NbSi2 on InP(110) by r2SCAN -> interface energy per unit area 1.48 J/m²
Au3In/Si (111) by r2SCAN -> interface energy per unit area 0.32 J/m²
VIr/ZnO (000-1) by r2SCAN -> interface energy per unit area -0.44 J/m²
ErSi/Si (111), with segregated Te by r2SCAN -> interface energy per unit area 0.92 J/m²
CoAl/Si (111) by r2SCAN -> interface energy per unit area 0.80 J/m²
Sc3Si5/AlGaAs2 (110) by r2SCAN -> interface energy per unit area 0.17 J/m²
NiGe/4H-SiC (0001) by r2SCAN -> interface energy per unit area 1.62 J/m²
Nb3Pt/diamond (111) by r2SCAN -> interface energy per unit area 3.69 J/m²
MgIn/BAs (001) by r2SCAN -> interface energy per unit area 0.23 J/m²
CaGe2 on ZnO(10-10) by r2SCAN -> interface energy per unit area -1.65 J/m²
Sr/6H-SiC (000-1) by r2SCAN -> interface energy per unit area 1.29 J/m²
Ta2AlC/AlGaN2 (0001) by r2SCAN -> interface energy per unit area -1.74 J/m²
Zr2Rh/InAlP2 (110) by r2SCAN -> interface energy per unit area -0.16 J/m²
HfH2 on Ge(001) by r2SCAN -> interface energy per unit area 0.88 J/m²
NbRh/6H-SiC (0001) by r2SCAN -> interface energy per unit area 0.01 J/m²
Sn/AlGaAs2 (110) by r2SCAN -> interface energy per unit area 0.59 J/m²